* amorphous InGaZnO4 of low density (5.53 g/cm³), Zn atom (neighbours O at 1.87, 1.95 and 2.19 Å; H at 1.69 Å; nearest metal Ga at 2.91 Å; 1.69 Å from the defect) at an O vacancy holding one H (charge -1; as H on metal; the missing O was bonded to 1 Ga and 3 Zn; nearest metals Zn at 2.0 Å, Ga at 2.2 Å, Zn at 2.5 Å, Zn at 2.5 Å and Zn at 2.7 Å): DFT (r2SCAN) (remark: such values missed their lab check; a learned potential made the glass; it may ionize in a larger cell; metals trap two of the electrons, and in HSE06 such forms are almost never as stable as charge +1) quadrupole coupling C_Q of ⁶⁷Zn 23.1 MHz, field-gradient asymmetry η 0.62